Computed values

Ba₂Ni₂Ir [R3̄m, No. 166] | r2SCAN+rVV10 | occupation n_5p per Ba atom: 6.0 | centroid of the occupied Ba 5p PDOS (EF = 0): -14.10 eV | occupation n_3d per Ni atom: 8.9 | centroid of the occupied Ni 3d PDOS (EF = 0): -1.86 eV | occupation n_5d per Ir atom: 8.3 | centroid of the occupied Ir 5d PDOS (EF = 0): -2.73 eV
Ba₂PtSnO₆ [R3̄m, No. 166] | r2SCAN | occupation n_5p per Sn atom: 0.9 | band center ε_5p − E_VBM of occupied Sn states: -4.65 eV | occupation n_2p per O atom: 5.1 | band center ε_2p − E_VBM of occupied O states: -2.82 eV
NdAuPb [P63/mmc] | r2SCAN | occupation n_6p per Pb atom: 3.1 | centroid of the occupied Pb 6p PDOS (EF = 0): -2.51 eV
Ac3ONSe2 [C2/m] | r2SCAN+rVV10 | occupation n_6d per Ac atom: 1.5 | band center ε_6d − E_VBM of occupied Ac states: -2.28 eV | occupation n_5f per Ac atom: 0.4 | band center ε_5f − E_VBM of occupied Ac states: -1.93 eV | occupation n_2p per O atom: 4.7 | band center ε_2p − E_VBM of occupied O states: -2.55 eV
MoPd₄Pt₄ [I4/mmm, No. 139] | r2SCAN | occupation n_4d per Mo atom: 4.9 | centroid of the occupied Mo 4d PDOS (EF = 0): -3.69 eV | occupation n_4d per Pd atom: 9.2 | centroid of the occupied Pd 4d PDOS (EF = 0): -2.97 eV | occupation n_5d per Pt atom: 8.9 | centroid of the occupied Pt 5d PDOS (EF = 0): -3.52 eV
Mg₂Pd₅Zn₅ [C2/m, No. 12] | r2SCAN | occupation n_4d per Pd atom: 9.6 | centroid of the occupied Pd 4d PDOS (EF = 0): -3.19 eV | occupation n_3d per Zn atom: 10 | centroid of the occupied Zn 3d PDOS (EF = 0): -7.42 eV
La₂Pd₇In₁₂ [P6̄, No. 174] | r2SCAN | occupation n_5d per La atom: 2.0 | centroid of the occupied La 5d PDOS (EF = 0): -2.24 eV | occupation n_4f per La atom: 0.2 | centroid of the occupied La 4f PDOS (EF = 0): -1.52 eV | occupation n_4d per Pd atom: 9.3 | centroid of the occupied Pd 4d PDOS (EF = 0): -3.36 eV
Au2InSnBi [C2/m] | r2SCAN+rVV10 | occupation n_6p per Bi atom: 3.2 | centroid of the occupied Bi 6p PDOS (EF = 0): -3.05 eV
Ba₄Pd₃Ag [Pmm2, No. 25] | r2SCAN | occupation n_5p per Ba atom: 6.0 | centroid of the occupied Ba 5p PDOS (EF = 0): -14.13 eV | occupation n_4d per Pd atom: 9.7 | centroid of the occupied Pd 4d PDOS (EF = 0): -2.57 eV | occupation n_4d per Ag atom: 9.9 | centroid of the occupied Ag 4d PDOS (EF = 0): -5.18 eV
Gd₃AuO₆ [P1̄, No. 2] | r2SCAN | occupation n_2p per O atom: 4.9 | band center ε_2p − E_VBM of occupied O states: -2.07 eV
Zn₃V₄(PO₄)₆ [P1̄, No. 2] | r2SCAN+U | occupation n_2p per O atom: 5.1 | band center ε_2p − E_VBM of occupied O states: -4.44 eV
Nb₆Sn₅ [Immm, No. 71] | r2SCAN | occupation n_4d per Nb atom: 4.3 | centroid of the occupied Nb 4d PDOS (EF = 0): -2.22 eV | occupation n_5s per Sn atom: 1.3 | centroid of the occupied Sn 5s PDOS (EF = 0): -8.09 eV | occupation n_5p per Sn atom: 2.7 | centroid of the occupied Sn 5p PDOS (EF = 0): -3.26 eV
Hf₂ZrCu₆ [P6/mmm, No. 191] | r2SCAN | occupation n_5d per Hf atom: 3.4 | centroid of the occupied Hf 5d PDOS (EF = 0): -2.44 eV | occupation n_4d per Zr atom: 3.4 | centroid of the occupied Zr 4d PDOS (EF = 0): -2.19 eV | occupation n_3d per Cu atom: 9.7 | centroid of the occupied Cu 3d PDOS (EF = 0): -3.37 eV
NdCo₂Si₂ [I4/mmm, No. 139] | r2SCAN | occupation n_5d per Nd atom: 2.4 | centroid of the occupied Nd 5d PDOS (EF = 0): -2.94 eV | occupation n_3d per Co atom: 8.0 | centroid of the occupied Co 3d PDOS (EF = 0): -2.13 eV | occupation n_3p per Si atom: 2.9 | centroid of the occupied Si 3p PDOS (EF = 0): -3.52 eV
CoSb₂O₃Cl₂ [P1̄, No. 2] | r2SCAN+U+rVV10 | occupation n_3d per Co atom: 7.2 | band center ε_3d − E_VBM of occupied Co states: -2.72 eV | occupation n_5s per Sb atom: 1.6 | band center ε_5s − E_VBM of occupied Sb states: -6.34 eV | occupation n_5p per Sb atom: 1.5 | band center ε_5p − E_VBM of occupied Sb states: -3.57 eV
In₅Al [I4/mcm, No. 140] | r2SCAN | occupation n_5s per In atom: 1.3 | centroid of the occupied In 5s PDOS (EF = 0): -4.70 eV | occupation n_5p per In atom: 1.7 | centroid of the occupied In 5p PDOS (EF = 0): -3.51 eV | occupation n_3p per Al atom: 2.0 | centroid of the occupied Al 3p PDOS (EF = 0): -4.05 eV
C₅H₉NO₅Rh [P1̄, No. 2] | r2SCAN+rVV10 | occupation n_2p per N atom: 2.9 | band center ε_2p − E_VBM of occupied N states: -5.63 eV | occupation n_1s per H atom: 0.7 | band center ε_1s − E_VBM of occupied H states: -6.62 eV | occupation n_4d per Rh atom: 7.6 | band center ε_4d − E_VBM of occupied Rh states: -1.74 eV
CsZnRuF₆ [Imma, No. 74] | r2SCAN | occupation n_2p per F atom: 5.7 | band center ε_2p − E_VBM of occupied F states: -5.50 eV
Ni₄Zn₃Ga [Pmma, No. 51] | r2SCAN | occupation n_4p per Ga atom: 3.0 | centroid of the occupied Ga 4p PDOS (EF = 0): -4.36 eV
La₁₂Ni₆Bi [Im3̄, No. 204] | r2SCAN | occupation n_5d per La atom: 2.3 | centroid of the occupied La 5d PDOS (EF = 0): -1.62 eV | occupation n_4f per La atom: 0.2 | centroid of the occupied La 4f PDOS (EF = 0): -1.48 eV | occupation n_3d per Ni atom: 8.8 | centroid of the occupied Ni 3d PDOS (EF = 0): -2.14 eV
Sc6Ni2Cu [Immm] | r2SCAN | occupation n_3d per Sc atom: 1.9 | centroid of the occupied Sc 3d PDOS (EF = 0): -1.38 eV | occupation n_3d per Ni atom: 8.9 | centroid of the occupied Ni 3d PDOS (EF = 0): -2.32 eV | occupation n_3d per Cu atom: 9.7 | centroid of the occupied Cu 3d PDOS (EF = 0): -3.14 eV
Mg₃₀MnFeO₃₂ [Pmmm, No. 47] | r2SCAN+U | occupation n_3d per Mn atom: 5.2 | band center ε_3d − E_VBM of occupied Mn states: -2.63 eV | occupation n_3d per Fe atom: 6.2 | band center ε_3d − E_VBM of occupied Fe states: -3.36 eV | occupation n_2p per O atom: 5.5 | band center ε_2p − E_VBM of occupied O states: -3.85 eV
LaCo₂SnSb [P4/nmm, No. 129] | r2SCAN | occupation n_5s per Sn atom: 1.4 | centroid of the occupied Sn 5s PDOS (EF = 0): -7.69 eV | occupation n_5p per Sn atom: 2.8 | centroid of the occupied Sn 5p PDOS (EF = 0): -3.14 eV | occupation n_5s per Sb atom: 1.5 | centroid of the occupied Sb 5s PDOS (EF = 0): -10.04 eV
Hf4GaC2S [P-6m2] | r2SCAN | occupation n_5d per Hf atom: 2.9 | centroid of the occupied Hf 5d PDOS (EF = 0): -3.47 eV | occupation n_4s per Ga atom: 1.2 | centroid of the occupied Ga 4s PDOS (EF = 0): -5.95 eV | occupation n_4p per Ga atom: 2.2 | centroid of the occupied Ga 4p PDOS (EF = 0): -2.18 eV